amorphous Al₂O₃ with one added Ge atom, charge 0, mean over cells' lowest sites
functional: r²SCAN+rVV10 on r²SCAN geometries
remark: not checked against measurements; a learned potential made the glass
solution energy (against bulk Ge): 2.75 eV
solution energy (against a free Ge atom): -1.31 eV

free-standing HfO₂ slab (parent phase: tetragonal P42/nmc, orientation: (101), cation layers: 5), indexed on a 3.6 × 3.6 × 5.2 Å cell, 1×2 cell, bare
functional: LDA on r²SCAN+rVV10 geometries
remark: not checked against measurements
energy of the crystal that it was cut from relative to the bulk monoclinic (P21/c) phase: 114.6 meV per cation

one Ir adatom on a free-standing one-layer h-BN sheet with a single B vacancy whose 3 rim atoms are O in place of the host atoms, where it lands, in a periodic sheet of 71 atoms
functional: HSE06+rVV10 on r²SCAN+rVV10 geometries
highest filled level relative to the vacuum (on the atom's side): -5.41 eV
lowest empty level relative to the vacuum (on the atom's side): -2.65 eV

gas-phase DEA reaction e⁻ + SeF → Se⁻ + F
functional: PBE0-D3(BJ)//ωB97X-D3(BJ)
remark: not checked against measurements
thermochemical threshold energy at 0 K: 1.39 eV

zinc blende GeSi (#216), Cu-on-Ge substitution
functional: HSE06
remark: less sure for a partly filled d or f shell; this method missed its lab check
transition level above valence band (-1/-2): 0.66 eV
transition level below conduction band (-1/-2): 0.43 eV

polar Pca2₁ ZrO₂ with cation-site fractions of 12.5% Sc and 12.5% Ta, stress-free, one quasi-random Zr24Sc4Ta4O64 cell, uniform polarization reversal through the tetragonal structure
functional: r²SCAN+rVV10
remark: not checked against measurements
switching barrier: 51.9 meV per formula unit
energy of the reversed state relative to the start, with the dopants left in place: -0.5 meV per formula unit
spontaneous polarization (half the charge switched along c): 54.1 μC/cm²

hydrogen-passivated Si(111) surface with one H per outermost Si atom, surface Si atom (bonded to 2 Si, and to 2 O of the adsorbate; 0.7 Å above the adsorbate-free surface's top heavy atom) beside reacted H2O2 (split into 2 × OH (on Si)), coverage 0.87 per nm²
functional: PBEsol ΔSCF on r²SCAN+rVV10 geometries
remark: other products may be lower
core-level Si 2p3/2 binding energy (from the vacuum level of the adsorbate-free surface, calibrated to one measured line): 105.50 eV
core-level Si 2p3/2 binding-energy shift (relative to the substrate's own line): 1.37 eV

β-Si₃N₄(0001) passivated by 6.0 NH₂ and 6.0 NH per nm², etch step (*N)2(*NH)SiF + CH2F2(g) → (*N)2SiF2 + *NH(CH2F) (CH2F2 breaking the Si-N back bond (to *NH)), 1.50 nm² cell
functional: r²SCAN+rVV10
remark: not checked against measurements; other bonds change too
reaction energy (from the separated reactants to the product): 1.69 eV
reaction energy (from the separated reactants to the product, at the best site found): 1.83 eV

isolated neutral Te–Au atom pair, lowest electronic state found, relative to the separate atoms
functional: scalar-relativistic PBE0
remark: not checked against measurements
interaction energy (0.4 Å apart): 8795.5 eV
interaction energy (0.45 Å apart): 6140.8 eV
interaction energy (0.5 Å apart): 4442.8 eV
interaction energy (0.6 Å apart): 2492.1 eV
interaction energy (0.7 Å apart): 1442.1 eV
interaction energy (0.8 Å apart): 861.2 eV

amorphous In-Ga-Zn-O (In:Ga:Zn = 1:3:6), O atom (bonded to 1 Ga and 3 Zn; 3.81 Å from the defect) at interstitial H (charge -1; as a hydroxyl; nearest metals Zn at 2.4 Å, Zn at 2.4 Å, In at 2.6 Å, Zn at 2.7 Å and Zn at 2.7 Å)
functional: LAK on r²SCAN geometries
remark: such values missed their lab check; a learned potential made the glass; metals trap two of the electrons, and in HSE06 such forms are almost never as stable as charge +1
quadrupole coupling C_Q of ¹⁷O: -2.07 MHz

α-cristobalite SiO₂(101) with single silanols (one OH per surface Si) at 4.9 per nm², reaction O-Hf(NEtMe)3* + NH3 → O-Hf(NH2)(NEtMe)2* + HNEtMe (co-reactant's ligand exchange; following O-H* + Hf(NEtMe)4 → O-Hf(NEtMe)3* + HNEtMe; the grafted Hf is bonded to one O and one OH of the surface), 1.63 nm² cell
functional: r²SCAN+rVV10
remark: other bonds change too
zero-point correction to the activation barrier (from the adsorbed state): -0.06 eV
zero-point correction to the transition-state energy (relative to the separated reactants): 0.03 eV
zero-point correction to the reaction energy (from the separated reactants to the separated products): 0.20 eV

F adatom on Al/Co-terminated CoAl(110)
functional: rev-vdW-DF2
remark: this method missed its lab check on binding energies
harmonic free energy of adsorption at 10 Pa (200 °C): -3.75 eV
harmonic free energy of adsorption at 10 Pa (300 °C): -3.55 eV
harmonic free energy of adsorption at 10 Pa (400 °C): -3.34 eV

aluminum nitride (#186), ordered alloy formed by replacing 1 out of every 8 Al atoms with Sn, wurtzite structure, neutral Al7SnN8 cell of symmetry P3m1, in tension along [0001], other stresses relaxed
functional: r2SCAN
remark: run without spin, though a magnetic state lies lower at the highest stress
volume change (at 1% tensile strain): 0.5 %
volume change (at 2.5% tensile strain): 1.4 %
volume change (at 5% tensile strain): 3.0 %
volume change (at 7.5% tensile strain): 4.8 %
volume change (at 10% tensile strain): 6.8 %
volume change (at 11.2% tensile strain): 7.8 %

silicon–hydrogen bond hydrolysis by liquid water for silicon modeled as a SiH(SiH₃)₂-H cluster, 4 further explicit waters, in pure water, associative path
functional: PBE0-D3(BJ)/SMD//B3LYP-D4
remark: this method missed its lab check; in ωB97M-V/SMD it lies below a neighboring minimum, so is no barrier from that side
Gibbs energy of the first transition state relative to the separated reactants (Si-O forms and 2 H transfers, 25 °C): 107.9 kJ/mol

isolated neutral Pd–Os atom pair, lowest electronic state found, relative to the separate atoms
functional: scalar-relativistic PBE0
remark: not checked against measurements; lacks spin-orbit coupling, which matters here
interaction energy (1.8 Å apart): 3.172 eV
interaction energy (2 Å apart): -0.690 eV
interaction energy (2.2 Å apart): -1.976 eV

amorphous In-Ga-Zn-O (In:Ga:Zn = 5:1:6), O atom (bonded to 1 Ga and 3 Zn; 3.00 Å from the defect) at interstitial H (charge -1; as H on metal; nearest metals Zn at 1.7 Å, In at 2.0 Å, In at 2.6 Å, Zn at 3.0 Å and Ga at 3.1 Å)
functional: r2SCAN
remark: not checked against measurements; a learned potential made the glass; usually not the lowest form at this charge; without the cell's charged background, about 0.2 eV higher per unit of positive charge; with the core hole its sign may differ
initial-state O 1s binding-energy shift (relative to its element's mean in the defect-free film): 0.80 eV
initial-state O 1s binding-energy shift (relative to the same atom without the defect): -0.07 eV

amorphous Ga-Zn oxide (Ga:Zn = 2:1), Ga atom (bonded to 4 O at 1.85 to 1.89 Å), defect-free, quenched sample 1
functional: LAK on r²SCAN geometries
remark: such values missed their lab check; a learned potential made the glass
quadrupole coupling C_Q of ⁷¹Ga: -9.3 MHz

gallium nitride, Mn-on-Ga substitution, net spin 2 μB at charge +2 and 3 μB at charge +1
functional: HISS + one-dimensional multiphonon theory with HSE06 coupling
remark: such values missed their lab check badly, and real capture can be far faster
direct multiphonon capture cross-section at 300 K (hole capture at charge +1): 6.8e-17 cm²

the reaction SiHCH3* → CH3* + SiH* on Si-terminated tetragonal WSi2(112)
functional: harmonic transition-state theory on RPBE//rev-vdW-DF2
remark: the surface itself rearranges
log10 of the forward rate constant in s⁻¹ (200 °C): 1.1
log10 of the forward rate constant in s⁻¹ (300 °C): 3.1
log10 of the forward rate constant in s⁻¹ (400 °C): 4.5
log10 of the backward rate constant in s⁻¹ (300 °C, per site at unit coverages): 0.8

polar Pca2₁ ZrO₂ with cation-site fractions of 6.25% La and 6.25% Ta, (001) film at 0% biaxial strain, one quasi-random Zr28La2Ta2O64 cell, single domain, axis 1 the long one and 3 along the polarization as counted from fluorite
functional: r2SCAN
remark: not checked against measurements
piezoelectric constant d33,f of a clamped film (along its normal): -4.80 pm/V

amorphous In-Ga-Zn-O (In:Ga:Zn = 1:1:2), O atom (bonded to 2 In and 1 Zn at 1.95 to 2.14 Å), defect-free, quenched sample 3
functional: LAK on r²SCAN geometries
remark: such values missed their lab check; a learned potential made the glass
quadrupole coupling C_Q of ¹⁷O: 3.72 MHz

ML SnS (SnS structure), at +4% biaxial strain, relaxed from a polar start
functional: r²SCAN+rVV10
remark: not checked against measurements
valence band maximum relative to the vacuum above (at Γ): -5.148 eV
conduction band minimum relative to the vacuum above (at 0.78 of the way from Γ to X): -3.110 eV

CHNH₂ surface species on a NbSi₂(10-12) slab with silicon termination
functional: r²SCAN+rVV10//rev-vdW-DF2
remark: the same calculation in rev-vdW-DF2 missed its lab check; the surface itself rearranges
formation energy (against CH4(g), NH3(g) and H2(g)): 0.92 eV

amorphous Al₂O₃ surface bearing 7.2 OH groups per nm², Mo(CO)6 adsorbed on a full inhibitor layer of acetic acid (bound by AcOH + OH* → C2H3O2* + H2O; 5.4 per nm²), less one molecule per cell,, 1.11 nm² cell
functional: transition-state theory on r²SCAN+rVV10
remark: not checked against measurements; one patch of a glass that a learned potential made; the reference layer relaxed to a lower form; the slab has a lower form; with estimated vibrations
Arrhenius activation energy of molecular desorption (250 °C): 0.63 eV
log10 of the prefactor of molecular desorption in s⁻¹ (250 °C): 16.4
log10 of the rate constant of molecular desorption in s⁻¹ (150 °C): 8.9
log10 of the rate constant of molecular desorption in s⁻¹ (250 °C): 10.4
log10 of the rate constant of molecular desorption in s⁻¹ (350 °C): 11.3